crystal & case & method & remark & result \\
\hline
a-SiO$_2$ slab carrying 1.4 free OH per nm² of surface & etch step (*O)3SiF + HF(g) → (*O)2SiF2 + *OH (HF breaking the Si-O back bond), at the Si that starts bonded to F at 1.58, O at 1.63, O at 1.63 and O at 1.65 Å, whose 1.65 Å bond breaks, 1.45 nm² cell & HSE06-D3(BJ)//r2SCAN+rVV10 with a ωB97M-V cluster correction & r2SCAN+rVV10 missed its lab check on barriers; one patch of a glass that a learned potential made; one site of one small amorphous model; other bonds change too; the surface is metastable, as it has a lower form & activation barrier (from the adsorbed state) 1.37 eV; transition-state energy (relative to the separated reactants) 0.81 eV; reverse barrier 2.88 eV \\
bare Si(001)-2×1 in a supercell containing four dimers & reaction Si2H6(g) → Si2H5* + H* (dissociative adsorption) at the two atoms of one dimer (bare Si and bare Si), 1.18 nm² cell & r2SCAN+rVV10 & this method missed its lab check on barriers & activation barrier (from the adsorbed state) 0.11 eV; transition-state energy (relative to the separated reactants) -0.45 eV; reverse barrier 2.09 eV; overall barrier (largest rise from any state to a later one) 0.11 eV \\